Compound  Symmetry  System  Functional  Remark  Result
formation of [Mn(H₃SiO₄)(H₂O)₅]²⁺ from [Mn(H₂O)₆]³⁺ and H₃SiO₄⁻ in aqueous solution with release of H₂O  -  ligand, in any protonation state: silicate  ωB97M-V/SMD//B3LYP-D4 with 12 explicit outer waters  this method missed its lab check; the method's mean absolute error on like measurements is 2.5 log units  log₁₀ K_bind (25 °C) 13.0; ΔG°_rxn(25 °C) -74.3 kJ mol⁻¹
TaN  P-6m2, hexagonal  S trapped at a vacancy of Ta  RPBE on rescaled r²SCAN geometries  not checked against measurements; the small cell strains the interstitial, raising its energy  common logarithm of the vacancy content per matrix atom that puts half of the S in S–vacancy complexes at 100 °C -50.2; common logarithm of the vacancy content per matrix atom that puts half of the S in S–vacancy complexes at 400 °C -28.3; common logarithm of the vacancy content per matrix atom that puts half of the S in S–vacancy complexes at 800 °C -18.1
(-111)-oriented hydroxylated monoclinic HfO₂ with 2.3 terminal and 2.3 bridging OH per nm², after 4.6 per nm² of its OH were swapped for Cl  -  one impact of a neutral 25 eV Ar atom, perpendicular incidence, target point 0.1 Å from the highest Hf, line 1.97 Å from Cl lying 1.2 Å above the top and 0.10 Å from Hf lying 0.3 Å below the top, substrate at 0 K  r²SCAN molecular dynamics  not checked against measurements; one trajectory, not a mean  final count N_broken of broken slab bonds 0.00
AlRu  Pm-3m, cubic  randomly placed Ta atoms on Al sites, Al-site fraction 6%, overall site fraction 2.8/100  DFT-PBEsol  -  volumetric mass density 8.52 g/cm^3; volume dilatation referred to a perfect lattice of as many sites (uncertain by no less than 0.5 percentage points) 1.0 %
Cl/NH-terminated β-Si₃N₄(0001) (6.0 Cl/nm², 6.0 NH/nm²)  -  etch step (*N)2(*NH)SiCl + H2O(g) → (*N)(*NH)SiCl(OH) + *NH (H2O breaking the Si-N back bond (to *N)), cell area 1.50 nm²  transition-state theory on r²SCAN+rVV10  this method missed its lab check on barriers  log10 reaction rate (s⁻¹ per free site, from gas, 1 Torr, 25 °C) -33.4; log10 reaction rate (s⁻¹ per free site, from gas, 1 Torr, 250 °C) -18.3; log10 reaction rate (s⁻¹ per free site, from gas, 1 Torr, 600 °C) -10.2; log base 10 of the per-second reaction rate constant of the adsorbed species at 25 °C -27.8; log base 10 of the per-second reaction rate constant of the adsorbed species at 250 °C -12.0
anatase TiO2 with 2 Zn for Ti and 4 Sb for Ti in 12 formula units  -  lowest arrangement found, stress-free, space group Cc, the ideal anatase cell's axes a ≤ b  DFT (LDA)  the same calculation in r2SCAN+rVV10 missed its lab check  soft-mode frequency (E ∥ a) 258 cm⁻¹; soft-mode frequency (E ∥ b) 100 cm⁻¹; soft-mode wavenumber along c 373 cm⁻¹; Δε_soft/ε_ion along a 0.28; Δε_soft/ε_ion along b 0.13; fractional soft-mode contribution to ε_ion along c 0.12
K interstitial in a-HfSiO₄  -  +1 charge state, average over supercells  DFT-r2SCAN  not checked against measurements; a learned potential made the glass; a lower path may be missing  energy barrier to migrate 10 Å from the most stable site 2.78 eV
amorphous indium-gallium oxide (1:1 In:Ga)  -  O atom (bonded to 3 Ga; 2.53 Å from the defect) at interstitial H (charge -1; as H on metal; nearest metals Ga at 1.7 Å, In at 1.9 Å, Ga at 2.9 Å, Ga at 3.0 Å and In at 3.5 Å)  DFT-r2SCAN  such values missed their lab check; a learned potential made the glass; usually not the lowest form at this charge  C_Q (e²qQ/h) of ¹⁷O 4.81 MHz; quadrupole asymmetry parameter η 0.41
amorphous indium-zinc oxide (5:1 In:Zn)  -  O atom (bonded to 3 In and 1 Zn at 1.99 to 2.23 Å), pristine, quenched model 3  HSE06 on r²SCAN geometries  such values missed their lab check; a learned potential made the glass  C_Q (e²qQ/h) of ¹⁷O 1.89 MHz
amorphous oxide with a metal composition of In:Ga:Zn = 1:4:1  -  Ga atom (bonded to 5 O; 2.92 Å from the defect) at an O vacancy holding one H (charge +1; as H on metal; the missing O was bonded to 2 Ga; nearest metals Ga at 1.8 Å, Ga at 2.4 Å, Zn at 2.7 Å, Ga at 2.9 Å and Zn at 3.0 Å)  DFT-r2SCAN  not checked against measurements; a learned potential made the glass; without the cell's charged background, about 0.2 eV higher per unit of positive charge; with the core hole its sign may differ  initial-state chemical shift of the Ga 1s binding energy from its mean in the defect-free film 0.04 eV; initial-state Ga 1s core-level binding energy shift relative to the same atom in the defect-free structure 0.00 eV
4H-SiC  P6₃mc, hexagonal  pair made of carbon-site boron and silicon-site magnesium (B_C–Mg_Si), Si at the h site, C at the k site, total moment 2 μB for q = +1 and 1 μB for q = 0, metastable geometry for q = +1  DFT-r2SCAN  one charge is never the lowest (negative U); this method missed its lab check  (1+/0) CTL above the VBM 0.03 eV; (1+/0) CTL below the CBM 2.58 eV
TiZrPb₂O₆  R3m, rhombohedral  interstitial cobalt (Coᵢ), best-case growth conditions for incorporation, μ_Co = 0 eV with the elemental standard state as zero  r²SCAN with HSE06 band edges  a lower state may be missing; not checked against measurements  defect formation energy ΔHD,q (q = +5, EF = EV) -5.39 eV; defect formation energy ΔHD,q (q = +4, EF = EV) -4.80 eV; defect formation energy ΔHD,q (q = +3, EF = EV) -4.26 eV; defect formation energy ΔHD,q (q = +2, EF = EV) -2.87 eV; defect formation energy ΔHD,q (q = +1, EF = EV) -0.49 eV; defect formation energy ΔHD,q (q = 0, EF = EV) 2.58 eV
the aqueous cleavage of the Si-Ge bond of Si(OH)F2-GeH3 (a cluster model of SiGe) by F⁻  -  3 further explicit waters, etchant at 1 mol/L, an alternative to the lowest path found, associative path  ωB97M-V/C-PCM//B3LYP-D4  this method missed its lab check; ωB97M-V's barriers for Ge and SiGe are far above those from measured etch rates  ΔG‡(25 °C, largest rise from reactants or any earlier minimum) 48.4 kJ mol⁻¹
gas-phase reaction Ge(C5Me5)2 → Ge(C5Me5) + C5Me5  -  -  ωB97M-V//PBE0-D3(BJ)  not checked against measurements  ΔG_rxn at 500 K and 1 bar 146 kJ mol⁻¹; ΔG_rxn at 700 K and 1 bar 105 kJ mol⁻¹
Ce-doped Zn₂SnO₄ (P₄₁₂₂), 6.25% Ce_Zn, 1.5×10²¹ cm⁻³  -  ordered array of neutral impurities, 4 nearest-neighbor O, pure host's r2SCAN lattice, local symmetry 2, spin-orbit coupling neglected  HSE06 on r²SCAN geometries  this method missed its lab check  EF − EV 4.604 eV; blue shift of the absorption edge 1.375 eV; m*e,opt 0.445 m₀; unscreened plasma energy ħω_p 2.19 eV
Ni₂Si  Pnma, orthorhombic  silicon-site iridium (Ir_Si)  DFT-r2SCAN  not checked against measurements  Ir impurity formation energy, referenced to bulk Ir and bulk Si 2.67 eV
ZrHfO₄  Pc, monoclinic  pair made of hafnium-site magnesium and hafnium-site tungsten (Mg_Hf–W_Hf), polar orthorhombic phase, Hf and Zr in alternate (001) planes, charge +1, spin 1/2, about C1 symmetry, nucleus: Mg with 6 O at 2.03 to 2.38 Å, part of the defect, 2.1 Å from the atom with the most spin  DFT-HSE06  -  ²⁵Mg NQCC 4.32 MHz; η 0.17; site spin magnetisation (Voronoi-cell integration) -0.004 electrons; s-orbital spin population in the atom's PAW sphere -0.001 electrons; local p-channel spin population (PAW-sphere projection) -0.001 electrons
intermediate of the gas-phase ligand exchange Co(acac)2 + BCl3 → Co(acac)Cl + BCl2OC(CH3)(CHC(CH3)(O))  -  quartet, with both the old and the new bonds; acac: acetylacetonate  ωB97X-D3(BJ)  -  ΔS with respect to the free reactants at 298 K and 1 bar -169.5 J/(mol K); net charge of the first reactant fragment from Hirshfeld population analysis 0.26 e; summed atomic spin populations Σρ_spin of the reactant 1 fragment 2.94
Zr  P6₃/mmc, hexagonal  B trapped at a vacancy, vacancies in thermal equilibrium, B₂H₆ and H₂ partial pressures of 1 bar each, neglecting compound formation  PBEsol on rescaled r²SCAN geometries  not checked against measurements; a site further from the vacancy may bind it more  log10 of the equilibrium concentration of dissolved B in atoms per host atom at 100 °C -16.0; log10 of the equilibrium concentration of dissolved B in atoms per host atom at 400 °C -6.2
a-InGaZnO₄ (low density, 5.53 g/cc)  -  O atom (bonded to 2 In, 1 Ga and 1 Zn; to 2 In and 1 Ga without the defect; 3.43 Å from the defect) at an O vacancy with one H 4.3 Å away (charge +1; as H on metal; the missing O was bonded to 3 Ga and 1 Zn; the metals nearest to the vacant site are Ga at 2.1 Å, Zn at 2.2 Å, Ga at 2.4 Å, Ga at 2.5 Å and Ga at 3.1 Å)  DFT-r2SCAN  not checked against measurements; a learned potential made the glass; the structure isn't a minimum in HSE06; without the cell's charged background, about 0.2 eV higher per unit of positive charge; with the core hole its sign may differ  initial-state chemical shift of the O 1s binding energy from its mean in the defect-free film 0.06 eV; initial-state O 1s core-level binding energy shift relative to the same atom in the defect-free structure 0.37 eV
amorphous gallium-zinc oxide (2:1 Ga:Zn)  -  O atom (bonded to 2 Ga; 1.44 Å from the defect) at interstitial H (charge +1; as a hydroxyl; nearest metals Ga at 2.2 Å, Ga at 2.4 Å, Ga at 2.6 Å, Ga at 3.1 Å and Zn at 3.3 Å)  DFT-r2SCAN  such values missed their lab check; a learned potential made the glass  C_Q (e²qQ/h) of ¹⁷O 5.34 MHz; quadrupole asymmetry parameter η 0.76
Si₂H₆ adsorbate on the Si-terminated (111) surface of CoSi₂ precovered with 4.0 C₅H₅ per nm²  -  supercell area of 1.49 nm²  rev-vdW-DF2  this method missed its lab check on clean surfaces; the layer has a lower arrangement that the search missed  adsorption energy E_ads (negative = bound) -0.41 eV
amorphous oxide with a metal composition of In:Ga:Zn = 10:1:1  -  O atom (bonded to 4 In; 3.79 Å from the defect) at interstitial H (charge -1; as a hydroxyl; nearest metals Ga at 2.4 Å, In at 2.6 Å, In at 2.7 Å, In at 2.7 Å and In at 3.2 Å)  DFT-r2SCAN  such values missed their lab check; a learned potential made the glass; metals trap two of the electrons, and in HSE06 such forms are almost never as stable as charge +1; includes a lasting rearrangement of the glass  C_Q (e²qQ/h) of ¹⁷O 1.32 MHz; quadrupole asymmetry parameter η 0.38
amorphous indium-zinc oxide (2:1 In:Zn)  -  Zn atom (bonded to 3 O; to 4 O without the defect; 1.99 Å from the defect) at an O vacancy with one H 2.8 Å away (charge -1; as H on metal; the missing O was bonded to 3 In; the metals nearest to the vacant site are In at 1.4 Å, Zn at 2.0 Å, Zn at 2.4 Å, In at 2.5 Å and Zn at 3.2 Å)  HSE06 on r²SCAN geometries  such values missed their lab check; a learned potential made the glass; the structure isn't a minimum in HSE06; it may ionize in a larger cell; metals trap two of the electrons, and in HSE06 such forms are almost never as stable as charge +1  ⁶⁷Zn quadrupole coupling C_Q (eQV_zz/h) 19.8 MHz
AlN  -  pair made of aluminum-site germanium and aluminum-site magnesium (Ge_Al–Mg_Al), minimum-energy configuration at every charge state  DFT-HSE06  the pair may not be bound; not checked against measurements  relaxation volume in charge state -2 with the Fermi level at the valence band maximum 14.5 Å³; relaxation volume (charge state -2, electron reservoir at the CBM) 0.5 Å³; rate of change of the formation energy with equibiaxial tensile strain in (001), charge -2, Fermi level at the top of the valence band -377 meV/%; lowest slope of formation energy vs. tensile strain among defect orientations, uniaxial stress along [100], charge -2, Fermi level at the valence band maximum -139 meV/%; max. dE_f/dε over orientations (uniaxial stress ∥ [100], tensile ε > 0, q = -2, EF = E_VBM) -130 meV/%
clean InAs(001)-β2(2×4)  -  reaction Al(CH3)3(g) → Al(CH3)2* + CH3* (dissociative adsorption) at the two atoms of one dimer (bare As and bare As), dimer in the top layer, surface cell of 2.96 nm²  HSE06-D3(BJ)//r²SCAN+rVV10  not checked against measurements  adsorption energy before reaction (negative if bound) -1.16 eV; reaction energy ΔE, separated reactants → product -0.28 eV; energy of reaction from isolated reactants to product, at the best site identified -0.90 eV
Ti GB diffusion in bcc W (along the Σ3(112)[1-10] STGB)  -  -  DFT-r2SCAN  this method missed its lab check  segregation energy relative to the most stable site in bulk W (negative = favourable) 0.14 eV
amorphous indium-gallium oxide (3:1 In:Ga)  -  In atom (bonded to 6 O at 2.07 to 2.49 Å), pristine, quenched model 8  DFT-r2SCAN  such values missed their lab check, which had only other elements; a learned potential made the glass; the sign means little, as η is near 1  ¹¹⁵In NQCC (C_Q) -225 MHz; quadrupole asymmetry parameter η 0.91
rhombohedral LaAlO3  R-3c  vacancy of Al, net spin 0 μB at charge -1 and 1 μB at charge -2  DFT-r2SCAN  one charge is never the lowest (negative U); the spin is unsure  ΔQ (-1/-2) 7.16 amu^½ Å; ΔR_max between charge states -1 and -2 1.03 Å
*CCHCHCHCHC → *CCHCHCHCC + *H over Ir(100)  -  -  r²SCAN+rVV10//rev-vdW-DF2  the same calculation in rev-vdW-DF2 missed its lab check  energy barrier for the surface reaction from the adsorbed initial state 0.42 eV
SiH₃ adsorbed on Ru(10-15) with an O precoverage of 8.9 nm⁻²  -  supercell area of 1.35 nm²  r²SCAN+rVV10//rev-vdW-DF2  the same calculation in rev-vdW-DF2 missed its lab check on clean surfaces; the layer rearranges into a higher form than its reference, and a lower one may exist; the search may have missed a lower arrangement of the layer  formation energy w.r.t. SiH₄(g) + H₂(g) -2.22 eV
clean Si(001)-2x1, one subsurface As just under the site  -  reaction SiH2Cl2(g) → SiHCl2* + H* (dissociative adsorption) at the two atoms of one dimer (bare Si and bare Si), 2.36 nm² supercell  transition-state theory on HSE06-D3(BJ)//r²SCAN+rVV10  r2SCAN+rVV10 missed its lab check on barriers; its electronic state is in doubt  log10[k(800 °C)/s⁻¹], starting from the adsorbed state 9.5; log10[k(1000 °C)/s⁻¹], starting from the adsorbed state 9.9